Ti2MnIr2CuGa2 [No. 115] | r²SCAN | shortest Ti–Cu bond length: 2.62 Å | shortest Ti–Ir bond length: 2.62 Å | shortest Ir–Ga bond length: 2.63 Å | shortest Mn–Ga bond length: 2.67 Å
Na2PtH8 [C2/m] | r²SCAN | shortest H–H bond length: 0.74 Å | shortest Pt–H bond length: 1.63 Å | shortest Na–H bond length: 2.42 Å
ScCo6Sn6 [No. 191] | r²SCAN | shortest Co–Sn bond length: 2.62 Å | shortest Sc–Sn bond length: 2.84 Å
Hf3RhPd2Ga3 [P-6] | r²SCAN | shortest Pd–Ga bond length: 2.58 Å | shortest Rh–Ga bond length: 2.68 Å | shortest Hf–Rh bond length: 2.74 Å
C12H14Cr2N2O7 [No. 4] | r²SCAN+rVV10 | shortest H–C bond length: 1.08 Å | shortest N–C bond length: 1.35 Å | shortest Cr–O bond length: 1.60 Å
SrCu6Ga6 [No. 71] | r²SCAN | shortest Cu–Cu bond length: 2.53 Å | shortest Cu–Ga bond length: 2.53 Å | shortest Ga–Ga bond length: 2.61 Å | shortest Sr–Ga bond length: 3.03 Å
Cs2Pd3(P2O7)2 [Cmc21] | r²SCAN | shortest P–O bond length: 1.51 Å | shortest Pd–O bond length: 2.01 Å | shortest Cs–O bond length: 3.13 Å
Ta2CoNiIr2Zn2 [P-4m2] | r²SCAN | shortest Ta–Co bond length: 2.63 Å | shortest Ta–Ir bond length: 2.63 Å | shortest Co–Zn bond length: 2.64 Å | shortest Ir–Zn bond length: 2.64 Å | shortest Ni–Zn bond length: 2.64 Å
CsSc(SeO3)2 [No. 62] | r²SCAN | shortest Se–O bond length: 1.70 Å | shortest Sc–O bond length: 2.06 Å | shortest Cs–O bond length: 3.12 Å
CsBeGaI4 [No. 11] | r²SCAN+rVV10 | shortest Be–I bond length: 2.41 Å | shortest Ga–I bond length: 3.09 Å | shortest Cs–I bond length: 3.70 Å
AgSn5 [No. 65] | r²SCAN | shortest Ag–Sn bond length: 2.96 Å | shortest Sn–Sn bond length: 3.20 Å
CsBaVSe4 [No. 11] | r²SCAN+rVV10 | shortest V–Se bond length: 2.25 Å | shortest Ba–Se bond length: 3.27 Å | shortest Cs–Se bond length: 3.63 Å
BaIr2Zn3 [No. 63] | r²SCAN | shortest Ir–Zn bond length: 2.54 Å | shortest Ba–Zn bond length: 3.17 Å
Zr2Pd3Cu4 [No. 12] | r²SCAN | shortest Zr–Pd bond length: 2.68 Å | shortest Pd–Cu bond length: 2.70 Å | shortest Cu–Cu bond length: 2.72 Å
La2Pt4AuSi3 [No. 115] | r²SCAN | shortest Pt–Si bond length: 2.34 Å | shortest Pt–Au bond length: 2.65 Å | shortest La–Pt bond length: 3.21 Å
Y2Pd2Cu3 [No. 12] | r²SCAN | shortest Cu–Cu bond length: 2.51 Å | shortest Pd–Cu bond length: 2.62 Å | shortest Y–Pd bond length: 2.85 Å
LaScNi2Ga2 [No. 164] | r²SCAN | shortest Ni–Ga bond length: 2.47 Å | shortest Sc–Ni bond length: 2.79 Å | shortest La–Ga bond length: 3.26 Å
ZrAu2Zn [No. 59] | r²SCAN | shortest Au–Zn bond length: 2.82 Å | shortest Zr–Au bond length: 2.84 Å
BaSrLaBiO6 [No. 7] | r²SCAN | shortest Bi–O bond length: 2.10 Å | shortest La–O bond length: 2.40 Å | shortest Sr–O bond length: 2.42 Å | shortest Ba–O bond length: 2.61 Å
NaLi3Fe2Ti2(PO4)6 [R3] | r²SCAN+U | shortest P–O bond length: 1.52 Å | shortest Ti–O bond length: 1.87 Å | shortest Fe–O bond length: 1.96 Å | shortest Li–O bond length: 1.99 Å | shortest Na–O bond length: 2.49 Å
K2MgInCl6 [R-3m] | r²SCAN+rVV10 | shortest Mg–Cl bond length: 2.35 Å | shortest In–Cl bond length: 2.51 Å | shortest K–Cl bond length: 3.17 Å
Y5NiIr4 [P4/mmm] | r²SCAN | shortest Y–Ir bond length: 2.93 Å | shortest Y–Ni bond length: 2.94 Å
Ag3In2Ga [No. 63] | r²SCAN | shortest Ag–Ga bond length: 2.75 Å | shortest Ag–Ag bond length: 2.80 Å | shortest Ag–In bond length: 2.87 Å
Mn6FeRu5 [No. 71] | r²SCAN | shortest Fe–Ru bond length: 2.54 Å | shortest Mn–Ru bond length: 2.60 Å
BaIrN [P42/mmc] | r²SCAN | shortest Ir–N bond length: 1.89 Å | shortest Ba–N bond length: 2.88 Å
ScInCl4 [Pbcn] | r²SCAN+rVV10 | shortest Sc–Cl bond length: 2.42 Å | shortest In–Cl bond length: 2.97 Å
Sc4ZrAg3 [P4/mmm] | r²SCAN | shortest Sc–Ag bond length: 2.95 Å | shortest Sc–Zr bond length: 3.20 Å
C16H18ClNO [No. 2] | r²SCAN+rVV10 | shortest H–N bond length: 1.03 Å | shortest C–H bond length: 1.08 Å | shortest C–O bond length: 1.23 Å | shortest C–C bond length: 1.34 Å | shortest C–Cl bond length: 1.76 Å
Hf2VAl3 [No. 194] | r²SCAN | shortest Al–Al bond length: 2.61 Å | shortest V–Al bond length: 2.65 Å | shortest Hf–Al bond length: 3.04 Å
Cs3Na3CdBr8 [No. 166] | r²SCAN+rVV10 | shortest Cd–Br bond length: 2.82 Å | shortest Na–Br bond length: 2.97 Å | shortest Cs–Br bond length: 3.53 Å
SrCaCu2Si2 [P-3m1] | r²SCAN | shortest Cu–Si bond length: 2.34 Å | shortest Ca–Cu bond length: 3.17 Å | shortest Sr–Si bond length: 3.31 Å
Mg3Pd4Bi [No. 166] | r²SCAN | shortest Mg–Pd bond length: 2.69 Å | shortest Pd–Bi bond length: 2.85 Å